Computed values

## BaSn2AsN [P-1]
r²SCAN results
heat of formation: -0.49 eV/atom

## alpha-lead(II) fluoride [Pnma, No. 62]
G0W0 with spin-orbit coupling results
computed energy band gap: 6.41 eV
experimental value: PbF2 (CaF2 type, Fm-3m): band gap 5.0 eV (approximate)

## Mg2Fe2SnRu2O12 [C2/m]
r²SCAN results
maximum on-site magnetic moment: 3.65 μ_B
magnetic polarization J: 0.00 T
lowest energy among non-FM spin configurations, referenced to FM: -149 meV per magnetic atom

## NiMnO$_3$ [R3c, No. 161]
r2SCAN+U results
maximum on-site magnetic moment: 2.62 μ_B
magnetic polarization J: 0.25 T
lowest energy among non-FM spin configurations, referenced to FM: -33 meV per magnetic atom
experimental value: NiMnO3 (R-3): ordered moment 2.2 μB (for Mn, neutron diffraction); NiMnO3 (ilmenite, R-3): saturation magnetisation 0.126 T (298 K)

## HfFeCu$_2$ [R3m, No. 160]
r²SCAN results
maximum on-site magnetic moment: 2.30 μ_B
magnetic polarization J: 0.00 T
absolute spin polarisation at the Fermi level: 0.00 %
lowest energy among non-FM spin configurations, referenced to FM: -10 meV per magnetic atom

## Co$_2$BPSe$_6$ [P$\bar{1}$, No. 2]
r2SCAN+rVV10 results
computed direct gap E$_g$^dir: 0.99 eV

## Li$_2$NiMn$_2$AlO$_8$ [C2/m, No. 12]
r2SCAN+U results
heat of formation: -2.15 eV/atom

## BiCu$_2$InTe$_4$ [R$\bar{3}$m, No. 166]
r2SCAN+rVV10 results
cell volume per atom: 29.6 Å³ per atom